Calculated properties

When a hydroxyl's O at interstitial H (charge +1) in amorphous InGaZnO4 of low density (4.75 g/cm³) is calculated with r2SCAN meta-GGA (remark: such values missed their lab check; a learned potential made the glass; some sites aren't minima in HSE06; some sites include a lasting rearrangement of the glass), the mean absolute nuclear quadrupole coupling constant C_Q of oxygen-17 across the 3 sites bonded to 2 indium and 1 gallium neighbours is 5.17 MHz, the mean absolute nuclear quadrupole coupling constant C_Q of oxygen-17 across the 3 sites bonded to 2 indium and 1 zinc neighbours is 6.16 MHz, the size of the quadrupole coupling C_Q of ¹⁷O (mean over the 3 sites where it's bonded to 3 In) is 5.33 MHz, the mean absolute nuclear quadrupole coupling constant C_Q of oxygen-17 across the 3 sites bonded to 1 indium and 1 gallium neighbours is 6.57 MHz, the size of the quadrupole coupling C_Q of ¹⁷O (mean over the 3 sites where it's bonded to 1 In, 1 Ga and 1 Zn) is 5.90 MHz and the mean absolute nuclear quadrupole coupling constant C_Q of oxygen-17 across the 7 sites bonded to 1 indium and 2 zinc neighbours is 5.14 MHz.